With PBEsol, we obtain for zirconium germanide (ZrGe) in P63/mmc, #194 (NiAs-type input structure) a density of states within about 0.2 eV of the Fermi energy of 0.398 states/eV per atom, a mean Fermi speed of 3.941 10⁵ m/s, a G_H of 47.60 GPa, a Young's modulus E in the Hill approximation of 125.1 GPa, a total energy with respect to the Pnma structure of 297.7 meV per atom and a ν (Hill average) of 0.315.
With HSE03, we obtain for Na2Se5 in C2/m (+2.25% shear strain between [001] and [010]) a computed bandgap of 0.9 eV.
With WC, we obtain for LiCoN in Pmn21 (+4.5% biaxial strain in the (010) plane) a density of states within about 0.2 eV of the Fermi energy of 0.593 states/eV per atom.
With rVV10, we obtain for C10H10Br6IN2P in C2/m, #12 (under 2 GPa pressure) a V/N of 14 Å³/atom.